Simulation summary

We ran PBE+D3(BJ) on trigonal ZnSiN2 (No. 156) and found that its orientationally averaged effective hole mass (harmonic average) is 0.633 m₀, its polycrystalline shear modulus in the Voigt-Reuss-Hill approximation is 93.80 GPa, its Young's modulus (Voigt–Reuss–Hill average) is 239.8 GPa, its elastic tensor component C11 is 313.5 GPa and its elastic tensor component C12 is 121.1 GPa. When cubic V3Al (No. 223) is calculated with rVV10, the density of electronic states g(E) within roughly 0.2 eV on either side of the Fermi level is 1.958 states/eV per atom. We ran SevenNet-l3i5 (machine-learned potential) on tetragonal HfSnGe2O8 (No. 82) (uniaxial strain ∥ [001]: +1.6%) and found that its ΔE vs. the undeformed cell is 1.446 meV/atom and its uniaxial tensile stress (negative in compression) is 2.663 GPa. When rhombohedral TiW (No. 166) is calculated with DFT (r2SCAN), the V/N is 16.5 Å^3/atom.